Task: estimate the r2SCAN ΔSCF on r2SCAN+rVV10 geometries result for an F atom (in C4F4; bonded to C; F-C 1.30 Å) of reacted hexafluorobutadiene (split into C4F4 (on O and Zr) and 2 × F (on Zr)) on bare monoclinic-phase ZrO2 (-111) substrate (coverage = 0.75/nm2) (remark: its lab check passed, but had no case like this; other products may be lower).
Answer: F 1s binding energy (referenced to the vacuum level of the adsorbate-free surface, calibrated to one measured line) 693.32 eV

Task: estimate the hybrid DFT (HSE06) result for a vacancy on the silicon sublattice in zinc blende SiGe (chemically ordered alloy, total spin moment of 2 μ_B in the -2 charge state and 1 μ_B in the -3 charge state) (remark: the spin is unsure).
Answer: mass-weighted atomic displacement between the relaxed -2 and -3 charge states 2.44 amu^½ Å and maximum atomic displacement between charge states -2 and -3 0.13 Å

Task: estimate the RPBE ΔSCF on r2SCAN+rVV10 geometries result for a Cl atom (in Cl4W; bonded to W, and to 3 Mo of the surface) of the adsorbed product of the step WCl5 → WCl4* + Cl* on clean Mo(110) (coverage = 0.89/nm2) (remark: its lab check passed, but had no case like this; the product may have lower forms).
Answer: Cl 2p3/2 BE (vs. E_F, one-point calibration to experiment) 199.54 eV

Q: What does r2SCAN ΔSCF on r2SCAN+rVV10 geometries give for an N atom (bonded to 3 Si; accepting an H bond from O) of intact adsorbed trisilylamine on OH-terminated amorphous InGaZnO4 (6.9 OH nm⁻²) (coverage = 0.86/nm2) (remark: its lab check passed, but had no case like this; one small patch, and a learned potential made the glass; the surface is metastable, as it has a lower form; at best metastable, as a reacted form is lower)?
A: The N 1s binding energy (referenced to the vacuum level of the adsorbate-free surface, calibrated to one measured line) is 402.20 eV.

Task: estimate the DFT (r2SCAN) result for the fcc Cu(111) / Al2Mo-terminated R-3c Al5Mo(0001) junction (listed from the bottom up, matched at 4:1 surface cells, strained by up to 1.6%, each crystal's close-packed rows turned from the last one's by 28°) (remark: this method missed its lab check; an idealized interface).
Answer: work of adhesion between lower Cu and upper Al5Mo 2.97 J m⁻²

Task: estimate the DFT (r2SCAN) result for AgAuZn2 (Fm-3m) (remark: not checked against measurements).
Answer: ρλ at constant λ 8.53 ×10⁻¹⁶ Ω m²

Task: estimate the RPBE-D3//r2SCAN+rVV10 result for SF4 adsorbed on Si(100)-(2×1), with one H on each dimer atom (coverage 0.85 per nm², intact) (remark: not checked against measurements; at best metastable, as a reacted form is lower in r2SCAN+rVV10).
Answer: ΔE_ads (negative means binding) -0.20 eV

Task: estimate the optB86b-vdW result for R-stacked bilayer BN switching from Ab Bc to Ab Ca stacking by interlayer sliding (out-of-plane pressure of 8 GPa, stacking labeled bottom to top, anions in uppercase) (remark: the same calculation in r2SCAN+rVV10 missed its lab check; sensitive to the choice of valence shells).
Answer: shear DW width (FK model) 3.84 nm

Q: What does r2SCAN+rVV10//rev-vdW-DF2 give for the reaction SiC* → C* + Si* on Si-terminated C54-TiSi2(111) (remark: the same calculation in rev-vdW-DF2 missed its lab check)?
A: The intrinsic activation energy of the surface step, from the adsorbed reactant is 1.37 eV.

Q: What does PBE0-D3(BJ)//ωB97X-D3(BJ) give for the gas-phase dissociative electron attachment e⁻ + pyrrole → C4H4N⁻ (SMILES C1=C[N]C=C1) + H (remark: not checked against measurements)?
A: The thermodynamic energy threshold E_thr at 0 K is 1.94 eV.

Q: What does DFT (PBEsol) give for Mn diffusion along the coincidence interface of Cu(111) with Si-terminated 3C-SiC(111) (surface cell ratio 13:9, misorientation 13.9°, ε1 = -1.4% and ε2 = -1.4% in SiC) (remark: the same calculation in r2SCAN missed its lab check; an idealized interface)?
A: The total activation energy for diffusion along [-101] is 2.20 eV, the total activation energy for diffusion along [1-21] is 2.20 eV, the minimum activation energy over directions, referenced to bulk diffusion is 0.17 eV and the Q_gb − Q_v + E_seg (minimum over directions, E_seg < 0 for segregation) is -0.18 eV.

Task: estimate the DFT (r2SCAN) result for a silicon self-interstitial in CaSi (Cmcm, no. 63) (remark: this method missed its lab check on diffusion in compounds; a lower path may exist; uses lower magnetic states in which it wasn't relaxed).
Answer: energy barrier for migration in the a direction, E_m 0.61 eV, activation energy for diffusion along a (formation + migration), stoichiometric crystal at 300 °C 3.17 eV, E_m along b 0.77 eV, b-axis diffusion activation energy, E_f + E_m, stoichiometric crystal at 300 °C 3.34 eV, migration energy along the c axis 0.38 eV and Q∥c (formation plus migration), stoichiometric crystal at 300 °C 2.94 eV

Task: estimate the r2SCAN+rVV10 result for (0001)-oriented wurtzite Al0.67Sc0.33N between shorted (111)-oriented platinum electrodes (8 cation planes thick, ordered alloy with zigzag chains of the rarer cation, fcc Pt strained to fit the film, abrupt single-domain model, with Si in place of all the outermost cations at its top interface, polarized away from the top interface) (remark: not checked against measurements).
Answer: polarization along the film normal for the mid-film geometry at zero electric field, with respect to the layered hexagonal structure 107.6 μC/cm2, electric displacement at the centre of the film 108.7 μC/cm2, out-of-plane lattice strain in the center of the film relative to bulk under the same in-plane strain 0.4 % and mean cation–anion relative polar displacement along the plane normal in the bulk 0.50 Å

Task: estimate the ωB97X-D3(BJ) result for gaseous Ni(CO)3(PMe3) (name: tricarbonyl(trimethylphosphine)nickel).
Answer: center–ligand internuclear distance R(Ni–C) 1.815 Å, Ni–P separation 2.204 Å, θ_C-Ni-C 113 degrees and C-Ni-P bond angle 106 degrees

Task: estimate the B2GP-PLYP-D3(BJ)//ωB97X-D3(BJ) result for the reaction NiBr(NH2)(g) + e⁻ → Ni(NH2)⁻(g) + Br(g) (remark: not checked against measurements; a ground state's spin is unsure).
Answer: thermodynamic energy threshold E_thr at 0 K 3.05 eV

Task: estimate the optB86b-vdW on r2SCAN geometries result for a neutral vacancy on the nickel sublattice in NiAl (Pm-3m, no. 221) (remark: not checked against measurements).
Answer: formation energy referenced to bulk Ni 1.06 eV

Task: estimate the r2SCAN ΔSCF on r2SCAN+rVV10 geometries result for a C atom (bonded to 3 H and Si; one of 2 alike) of intact adsorbed SiMe2(NMe2)2 on clean Cu(111) (coverage = 1.14/nm2) (remark: not checked against measurements).
Answer: initial-state part of the C 1s shift (relative to C bonded to 3 H and Si in gaseous SiMe2(NMe2)2, after adding the adsorbate-free surface's work function) 1.90 eV

Task: estimate the transition-state theory with Eckart tunneling on ωB97M-V//ωB97X-D3(BJ) result for the gas-phase silylation WF6 + Si2Cl6 → W(SiCl3)F5 + SiCl3F (remark: not checked against measurements).
Answer: base-10 logarithm of the limiting high-pressure rate constant k_∞ in cm³ molecule⁻¹ s⁻¹ at 100 °C -51.2, base-10 logarithm of the limiting high-pressure rate constant k_∞ in cm³ molecule⁻¹ s⁻¹ at 200 °C -43.7, base-10 logarithm of the limiting high-pressure rate constant k_∞ in cm³ molecule⁻¹ s⁻¹ at 300 °C -38.7 and base-10 logarithm of the limiting high-pressure rate constant k_∞ in cm³ molecule⁻¹ s⁻¹ at 400 °C -35.2

Q: What does r2SCAN+rVV10 give for an inhibitor layer of hexafluoroacetylacetone (enol) (bound by Hhfac → C5HO2F6* + ½ H2) on TiN(100) (clean surface) (in-plane cell area 1.78 nm²) (remark: this method missed its lab check on layers' densities and losses; the full layer is bonded otherwise than a lone molecule)?
A: The reaction energy per additional molecule on increasing the coverage from 2.2 to 2.8 nm⁻² is -1.73 eV.

Q: What does RPBE give for C (Fd-3m, no. 227) (relaxed [100] tensile loading at a fixed hydrostatic pressure of 4 GPa, with the pressurized crystal as the stress and strain reference) (remark: not checked against measurements; in r2SCAN an instability sets in before the peak)?
A: The tensile σ_ideal (first true-stress peak) is 204.5 GPa and the engineering tensile strain at peak stress is 37.5 %.

Task: estimate the CCSD(T)//ωB97X-D3(BJ) result for the gas-phase insertion RhCl(PF3)2 + SiH2 → Rh(SiH2Cl)(PF3)2 (remark: the same calculation in ωB97M-V missed its lab check on activation energies; its basis overbinds saddles with such heavy atoms, so the barrier is probably too low).
Answer: activation enthalpy ΔH‡ at 298 K for the singlet pathway from isolated reactants -194.9 kJ mol⁻¹

Task: estimate the r2SCAN+rVV10 with PBEsol's Born charges and ε∞ result for (Dy, H) co-doped rutile TiO2 (1 Ti-site Dy and 1 interstitial H in 8 f.u.) (minimum-energy configuration among those tried, relaxed to σ = 0, SG P1, ideal rutile axes a ≤ b, one domain, 0 K, constant strain) (remark: this method missed its lab check; the cell is polar, so this may be a frozen ferroelectric's response; undoped rutile TiO2 comes out much too soft).
Answer: mean zero-frequency dielectric permittivity ε(0) 66.9, static dielectric constant along a 62.3, static dielectric constant along b 66.9 and static dielectric constant along c 71.5

Q: What does PBE0-D3(BJ)//ωB97X-D3(BJ) give for the gas-phase dissociative electron attachment e⁻ + n-C3F7OCH3 → CH3OCFCF2CF3⁻ + F (parent molecule: heptafluoropropyl methyl ether) (remark: not checked against measurements)?
A: The thermodynamic energy threshold E_thr at 0 K is 3.60 eV.

Task: estimate the r2SCAN+rVV10 result for the etch step *IrBr + *Br → IrBr2(g) (the Ir is an adatom, and takes Br from the terrace) on Ir(111) with 3.9 Br per nm² on its terrace (1.02 nm² cell) (remark: not checked against measurements; the open-shell product is less sure).
Answer: overall activation energy with desorption included, taken as the largest climb from any state to a later one 4.71 eV